binary-encounter-Bethe (BEB) theory on G0W0 levels//ωB97X-D3(BJ) gives gaseous WI2 (name: tungsten diiodide) (remark: not checked against measurements) a maximum total EI cross section of 17.5 Å² and an electron energy at which the ionization cross section peaks of 54 eV.